First-principles data

ordered inverse spinel Zn2SnO4 in P4122, Pb on the Zn site (Pb(Zn)), 4c Wyckoff site, 4 O neighbors, mean distance 1.99 Å; DD-RSH-CAM (remark: a further charge may be stable); most positive stable charge state: 2 e; lowest thermodynamically stable charge state: 0.00 e
amorphous SiO2 with a surface OH concentration of 4.1 per nm², reaction O-H* + SiMe3Cl → O-SiMe3* + HCl (first ligand exchange), periodic surface cell, 1.45 nm²; r2SCAN+rVV10 (remark: one patch of a glass that a learned potential made; the reference surface relaxed to a lower form); net charge of the reacting O atom from Bader analysis of the transition state: -1.54 e; net charge of the reacting H atom from Bader analysis of the transition state: 0.67 e; net charge of the reacting Si atom from Bader analysis of the transition state: 2.90 e; net charge of the reacting Cl atom from Bader analysis of the transition state: -0.73 e
amorphous InGaZnO4 of low density (5.24 g/cm³), In atom (bonded to 5 O at 2.05 to 2.28 Å), defect-free, quenched sample 3; LAK on r2SCAN geometries (remark: such values missed their lab check, which had only other elements; a learned potential made the glass); nuclear quadrupole interaction constant C_Q(¹¹⁵In): 203 MHz
electron-impact ion-pair formation from gas-phase Si(OH) giving Si⁺ + OH⁻; r2SCAN-D4//ωB97X-D3(BJ) (remark: not checked against measurements); 0 K thermochemical threshold energy: 11.66 eV